Calculated properties

TiN [#225], uniaxial strain ⊥ (111), zero transverse strain / r2SCAN (remark: past the first instability in r2SCAN) / stiffness of the softest long-wavelength acoustic mode at a tensile strain of 12%: 79.7 GPa
3R-MoS₂, Er atom occupying a Mo lattice site (ErMo) / HSE06 (remark: a charge may not be stable; not checked against measurements) / minimum stable charge q_min: -3 e
[ReO₃(C₂H₄NO₂)(H₂O)] dissolved in water, distorted octahedral, singlet, ligand bound by 1 amine N and 1 carboxyl O; ligand, in any protonation state: glycinate / ωB97M-V/SMD//B3LYP-D4 with no outer waters / net atomic charge of rhenium from intrinsic atomic orbitals: 2.17 e / net IAO partial charge on the bound glycinate: -0.36 e / mean intrinsic atomic orbital (IAO) charge per oxo group: -0.65 e / OH2 ligand group charge from intrinsic atomic orbital analysis: 0.15 e / IAO charge on the most positive H: 0.442 e
initially bare amorphous Al2O3, after adsorbing 2.7 HBr per nm², removal of one surface atom as H2O(g), 1.11 nm² cell / RPBE//r2SCAN+rVV10 (remark: not checked against measurements; a rebuilt layer, which a real surface needn't reach; an upper bound; one patch of a glass that a learned potential made) / lowest-energy removal cost among the sites examined, any ligands taken off the surface: 1.32 eV
Si–P bond cleavage of the Si(OH)₃–PH₂ cluster (P-doped Si model) by HF₂⁻ in water, 3 additional explicit water molecules, 1 M etchant, associative mechanism / ωB97M-V/SMD//B3LYP-D4 (remark: this method missed its lab check) / Gibbs free energy of the product complex relative to the separated reactants at 25 °C: -83.2 kJ mol⁻¹
amorphous Ga-Zn-O with Ga:Zn = 1:5, O atom (bonded to 4 Zn; 3.69 Å from the defect) at an O vacancy holding one H (charge +1; as H on metal; the missing O was bonded to 1 Ga and 2 Zn; nearest metals Ga at 1.8 Å, Zn at 1.9 Å, Zn at 2.4 Å, Zn at 3.3 Å and Zn at 3.6 Å) / r2SCAN (remark: such values missed their lab check; a learned potential made the glass) / ¹⁷O quadrupole coupling C_Q (eQV_zz/h): 1.75 MHz / asymmetry parameter of the nuclear quadrupole interaction: 0.65
HfZrO₄ [#7], Au atom occupying a Hf lattice site (AuHf), μ_tot(q = +1) = 0 μB, μ_tot(q = 0) = 1 μB / HISS (remark: such values missed their lab check) / E_em^vert (e⁻ capture, initial q = +1): 2.82 eV / Franck-Condon photoionization energy for electron release from charge 0: 6.39 eV
bare Cu(100) surface, ordered monolayer of the thiol C7H8S (R-SH → RS* + ½ H2, R = benzyl), coverage 3.94 molecules nm⁻², 2 per surface cell / r2SCAN+rVV10 on rev-vdW-DF2 geometries (remark: not checked against measurements) / work function of the surface without the monolayer: 4.66 eV
hexagonal La2O3 [P-3m1], Sr on La's site next to a vacancy of O, charge 0, spin 1/2, on the O site with 6 La at a mean 2.73 Å, about Cs symmetry, nucleus: La with 6 O at 2.30 to 2.72 Å, with the most spin / r2SCAN on HSE06 geometries / net spin within the atom's Voronoi cell: 0.132 electrons
the reaction Hf(CH2)* → Hf* + CH2* on Si-terminated HfSi(210) (axes b < c < a) / harmonic transition-state theory on RPBE//rev-vdW-DF2 / log₁₀ of the forward rate constant k_f (s⁻¹) at 200 °C: 0.5 / log₁₀ of the forward rate constant k_f (s⁻¹) at 300 °C: 2.5 / log₁₀ of the forward rate constant k_f (s⁻¹) at 400 °C: 3.9 / log10 k_b (s⁻¹ per site, unit coverages) at 300 °C: 8.1
bare W(110), C atom (in C8H21N2Si; bonded to H, N and C, and to 2 W of the surface) of reacted SiH2(NEt2)2 (split into C8H21N2Si (on W) and H (on W)), coverage 0.67 per nm² / r2SCAN ΔSCF on r2SCAN+rVV10 geometries (remark: not checked against measurements; other products may be lower) / core-level C 1s binding-energy shift (relative to C bonded to 2 H, N and C in gaseous SiH2(NEt2)2, after adding the adsorbate-free surface's work function): -0.75 eV / initial-state part of the C 1s shift (relative to C bonded to 2 H, N and C in gaseous SiH2(NEt2)2, after adding the adsorbate-free surface's work function): 2.58 eV / final-state (screening) part of the C 1s shift (relative to C bonded to 2 H, N and C in gaseous SiH2(NEt2)2, after adding the adsorbate-free surface's work function): -3.33 eV
clean GaN(101̄0), C atom (bonded to 2 H, C and Al, and to Ga of the surface) of intact adsorbed AlEt3, surface coverage 1.01 nm⁻² / HSE06 ΔSCF on r2SCAN+rVV10 geometries (remark: its lab check passed, but had no case like this; at best metastable, as a reacted form is lower) / C 1s core-level binding energy (CLBE, from the surface's pre-adsorption vacuum level, aligned to one measured peak): 289.35 eV
GeS₂ glass, one NH3 molecule, most stable site in a single supercell, center 2.07 Å from the nearest unperturbed host atom, shortest guest–host distance d(N–Ge) = 1.98 Å / rev-vdW-DF2 on r2SCAN+rVV10 geometries (remark: not checked against measurements; a learned potential made the glass; bonds of the glass change) / ΔE_sol (free gas → dissolved state, negative if exothermic): -1.13 eV
(101) surface of α-cristobalite SiO₂ with 4.9 Q³ silanols/nm², band of the torsion of OH bonded to Si (mixed with the Si-O stretch of OH bonded to Hf and Si; bend of OH bonded to Hf; one mode per cell) at the reacting site before the step O-HfCl2(OH)* + H2O → O-HfCl(OH)2* + HCl (earlier: HfCl4 binds at O-H and loses Cl as HCl, then H2O replaces the grafted group's Cl with OH, releasing HCl), lateral cell size 1.6 nm² / r2SCAN+rVV10 (remark: not checked against measurements) / IR intensity per cell with the field normal to the surface: 4.5 km/mol
(100)-oriented Ge slab with a 2×1 reconstruction and every dimer atom singly terminated by H, recoil ejection of H from the surface, 3.311 eV primary knock-on atom H in the topmost position, 1 H–Ge bond to the slab, directed along the normal toward vacuum, 1.28 nm² cell, 0 K, one simulation / r2SCAN molecular dynamics / potential energy change at 2.26 fs: 1.00 eV / potential energy change at 5.24 fs: 2.24 eV / potential energy change at 9.65 fs: 2.78 eV / potential energy change at 15.81 fs: 3.01 eV
product-side complex on the gas-phase ligand-exchange pathway from InH₂(CH₃) + BH₃ to InH₃ + BH₂CH₃, in the singlet electronic state / ωB97X-D3(BJ) / distance between the B and C atoms that become bonded in the reaction: 1.60 angstrom / B-C Mayer bond order (bond formed by the reaction): 1.16